Simulation summary

r2SCAN+rVV10 gives PdRuSbTe₃ [P2₁] a formation enthalpy of -0.36 eV/atom.
DFT (r2SCAN) gives the (10-1) surface of Ag15MgCd8AlGe7Se32 [P1] a specific surface energy of 0.34 J m-2.
DFT (PBEsol) gives CuBe₃AlO₅ [R3m] a formation enthalpy of -2.53 eV/atom.
hybrid DFT (HSE06) gives LaYCu6Ga4Rh4O24 [P23] a calculated energy gap of 1.19 eV.
the study of adsorption in HSE06+D4 (starting from r2SCAN's structures) predicts that the (0001) surface plane of ZnAl₄ [R3̄m] has a ΔE_O* (HSE06+D4) of 0.26 eV.
r2SCAN+U gives the (021) surface of Be2NiAl2GeO8 [P21/c] a specific surface energy of 1.92 J m-2.
DFT (r2SCAN) predicts that PbGe₂₄Si₁₁O₇₂ [P2] has a formation enthalpy of -2.08 eV/atom.
r2SCAN+rVV10 predicts that Cu₆TeS₂ [Fd3̄m] has a bulk modulus B0 of 94 GPa.
r2SCAN+U gives Ba₄Cu₃O₆(CO₃) [R3m] a maximum magnetic moment on an individual atom of 0.53 μ_B, a spontaneous magnetization of 0.00 T and an energy of the lowest non-ferromagnetic order relative to the ferromagnetic state of -145.9 meV per magnetic atom.
RPBE against the same mixture relaxed again gives RbKBa₅Nb₈O₂₆ [P4/mmm] (compare: mixture) a RPBE energy relative to the mixture of competing phases of 11 meV/atom.
r2SCANh gives SrSiP₂ [P2₁2₁2₁] an average volume per atom of 23.0 Å³/atom.
r2SCAN+U gives cubic Y₂O₃ a formation enthalpy of -3.96 eV/atom. Experiment gives it a formation enthalpy of -455.4 kcal/mol (cubic, 298 K).
HSEsol predicts that Ag₃In₄O₈ [R3̄m] has a calculated energy gap of 0.00 eV.
DFT (r2SCAN) predicts that SrPoO₃ [Pna2₁] has a total magnetic moment per atom of 0.00 μ_B/atom.
DFT (r2SCAN) gives NiRhSnTe [P21/m] a G of 50 GPa and an E of 133 GPa.
DFT (r2SCAN) predicts that the (011̄2) surface plane of CaHf₂N₃ [P3̄m1] has a workfunction of 1.74 eV.
DFT (r2SCAN) predicts that Gd₂O₂(SO₄) [C2/c] (remark: without LO-TO splitting) has a top zone-centre optical mode of 1176 1/cm.
DFT (r2SCAN) predicts that the (112) surface plane of Ta₄FeSi [P4/mcc] has a workfunction of 4.20 eV.
r2SCAN+rVV10 gives In₅Se [C2/m] a total magnetic moment per atom of 0.00 μ_B/atom.
hybrid DFT (HSE06) gives ThTe₄ [P4/mcc] a calculated energy gap of 0.21 eV.
r2SCAN+rVV10 predicts that the (100) surface plane of Ba₂CaB₂N₄ [C2/m] has a specific surface energy of 1.16 J m-2.
DFT (r2SCAN) gives Be₂TiN₂ [P6₃/mmc] a formation enthalpy of -1.30 eV/atom.
DFT (r2SCAN) gives Hf2Al4C5 [R-3m] a formation enthalpy of -0.53 eV/atom.
r2SCAN+U gives Rb2TiCl4 [C2/c] a calculated energy gap of 2.10 eV.